DFT results

La$_3$O$_6$Zn (Cmc2$_1$) by PBEsol -> DOS within ~0.4 eV of E$_F$ 0.906 states/eV per atom
Hf3Co4Ge4 (C2/m), Ti substituting for Hf (6-fold site), 1 in 9 by optB88-vdW -> DOS within ~0.4 eV of E$_F$ 0.703 states/eV per atom
Ag$_2$Pd$_7$, film, in (10$\bar{1}$1) orientation,, film thickness ~11 Å, {311}-oriented with respect to the parent cubic axes, Li in place of the outermost Ag by PBEsol -> average distance from each atom to its closest neighbor 2.678 angstrom, thickness between the outermost atoms 9.411 angstrom, distance from a substituent to the closest unsubstituted atom of the slab 2.727 angstrom
BaHfSe$_3$ (Cmcm), (001) surface plane, 10.4 Å thick by WC (remark: doubtful: it includes the strain energy of another functional's geometry) -> surface energy per unit area 0.38 J/m2
HfZrNb2S8 (C2/m), P substituting for S (site 1 of 4), 1 in 16 by rVV10 -> DOS within ~0.4 eV of E$_F$ 0.378 states/eV per atom
Hf5Ti5Ge6 (Amm2) by r²SCAN+SOC -> DOS within ~0.4 eV of E$_F$ 0.559 states/eV per atom
AlO$_3$V (P2$_1$/m), (100) surface plane, 14.7 Å thick by r²SCAN+D3(BJ) (remark: not the ground state) -> net magnetic moment μ 0.40 μ_B/atom
VPd, (001) film, about 12 Å thick, with Ag for the outermost Pd by HSE03 -> computed electronic band gap 0.00 eV
Ag$_6$O$_8$Te (R$\bar{3}$), neutral interstitial Ag (Ag$_\text{i}$), 30 atoms per supercell by r2SCAN -> DOS within ~0.4 eV of E$_F$ 0.322 states/eV per atom
AuSn$_3$Sr$_2$Zn$_4$ (P$\bar{4}$m2), neutral Sr vacancy (V$_\text{Sr}$), 30-atom supercell, referenced to the pure elements by r2SCAN -> E$_f$ 3.07 eV
CuTiZr$_2$ (P4/mmm), (110) surface plane, 10.8 Å thick by MS-PBEl -> E$_{vac}$ − E$_F$ 3.69 eV
In2TiF6 (C2/m), (010) surface, 7.5 Å film by PBEsol -> computed min. direct gap 2.011 eV